Computed values

| Formula | Symmetry | Functional | Density of states within about 0.2 eV of the Fermi level [states/eV per atom] | Mean Fermi velocity [10⁵ m/s] |
|---|---|---|---|---|
| As$_{2}$HfMg | R$\bar{3}$m, No. 166 | PBE | 0.186 | 5.724 |